Calculated properties

Task: estimate the PET-MAD-S 1.6 (machine-learned potential) result for Ta₅Sb₄ in I4/m, No. 87.
Answer: formation energy -0.2 eV/atom

Task: estimate the WC result for nickel(III) phosphate (NiPO₄) in I4₁md, No. 109 (remark: doubtful: it includes the strain energy of another functional's geometry).
Answer: formation energy -1.5 eV/atom

Q: What does r²SCAN+rVV10 give for Fr₂NiCl₆ in Fm3̄m, No. 225?
A: The formation energy is -1.5 eV/atom.

Q: What does MACE-MPA-0 (machine-learned potential) give for La₅Ag₃ in P4/mmm, No. 123?
A: The formation energy is -0.2 eV/atom.

Q: What does PET-OMat-S (machine-learned potential) give for CdHgS₂ in I4̄2d, No. 122?
A: The formation energy is -0.4 eV/atom.

Q: What does hybrid DFT (HSE06) give for MgCd₃STe₃ in P3m1, No. 156?
A: The formation energy is -0.8 eV/atom.

Q: What does DFT (r2SCAN) give for Zr₄Zn₆Al₃Sn₃ in Fmmm, No. 69?
A: The formation energy is -0.4 eV/atom.

Q: What does hybrid DFT (HSE06) give for AgSn4 in P4/nbm (remark: doubtful: it includes the strain energy of another functional's geometry)?
A: The formation energy is 0.1 eV/atom.

Q: What does hybrid DFT (HSE06) give for CsAlTe₂ in C2/c, No. 15?
A: The formation energy is -1.0 eV/atom.

Q: What does DFT-PBEsol give for Hf2CSe in P63/mmc?
A: The formation energy is -1.3 eV/atom.

Q: What does DFT-PBEsol give for La₂BiSbO₈ in C2, No. 5?
A: The formation energy is -2.3 eV/atom.

Q: What does DFT (r2SCAN) give for an isolated sheet of V₂CS₂ in P3̄m1, No. 164 (1-layer slab) (remark: doubtful: it includes the strain energy of another functional's geometry)?
A: The formation energy is -0.9 eV/atom.

Q: What does DFT (r2SCAN) give for Sr4Sb2N in I4/mmm?
A: The formation energy is -1.1 eV/atom.

Q: What does hybrid DFT (HSE06) give for La7YO12 in Pm?
A: The formation energy is -3.5 eV/atom.

Task: estimate the DFT (r2SCAN) result for MgZnCd₃STe₄ in Cc, No. 9.
Answer: formation energy -0.7 eV/atom

Task: estimate the DFT-PBEsol result for post-perovskite calcium stannate.
Answer: formation energy -2.3 eV/atom

Q: What does DFT (r2SCAN) give for TaIr2 in Cmmm?
A: The formation energy is -0.7 eV/atom.

Task: estimate the PET-OMAD-S (machine-learned potential) result for AgPd₅InSb in I4mm, No. 107.
Answer: formation energy -0.3 eV/atom

Q: What does hybrid DFT (HSE06) give for Sc₄PtNi₂Au in R3̄m, No. 166 (remark: doubtful: it includes the strain energy of another functional's geometry)?
A: The formation energy is -0.8 eV/atom.

Task: estimate the mBEEF result for Mg₃Ir₂Cu in Cmmm, No. 65 (remark: doubtful: it includes the strain energy of another functional's geometry).
Answer: formation energy -0.3 eV/atom

Q: What does DFT (r2SCAN) give for Co₄Pt₅Zn in P4/mmm, No. 123 (remark: doubtful: it includes the strain energy of another functional's geometry)?
A: The formation energy is -0.2 eV/atom.

Q: What does DFT (LDA) give for Cu₈GaSi₂ in Immm, No. 71 (remark: doubtful: it includes the strain energy of another functional's geometry)?
A: The formation energy is 0.0 eV/atom.

Task: estimate the AM05 result for Y₃CuZnAg in I4/mmm, No. 139 (remark: doubtful: it includes the strain energy of another functional's geometry).
Answer: formation energy -0.3 eV/atom

Q: What does SG4 give for Fr4K2I3Cl3 in P-3m1?
A: The formation energy is -1.7 eV/atom.

Task: estimate the rMS-RPBEl result for Y₂O₂Cl₅ in Cmmm, No. 65.
Answer: formation energy -1.4 eV/atom

Q: What does DFT-PBEsol give for Fe₃Al₂Si in P6₃/mmc, No. 194?
A: The formation energy is -0.4 eV/atom.

Task: estimate the r²SCAN+rVV10 result for W4S3Te5 in Cm.
Answer: formation energy -0.4 eV/atom

Q: What does r²SCAN+SOC give for Sr₄IrAu in P4/mmm, No. 123 (remark: doubtful: it includes the strain energy of another functional's geometry)?
A: The formation energy is -0.4 eV/atom.

Task: estimate the MACE-MPA-0 (machine-learned potential) result for V₃Te₄Se₂ in Cm, No. 8 (remark: doubtful: it includes the strain energy of another functional's geometry).
Answer: formation energy -0.5 eV/atom

Q: What does WC give for Cu2SiSeTe2 in Cmc21 (remark: doubtful: it includes the strain energy of another functional's geometry)?
A: The formation energy is 0.0 eV/atom.

Task: estimate the DFT (r2SCAN) result for InGa₅Al₂As₈ in C2, No. 5.
Answer: formation energy -0.5 eV/atom

Q: What does DFT-PBEsol give for Ta₂Ti₃Ru₇ in P3m1, No. 156?
A: The formation energy is -0.2 eV/atom.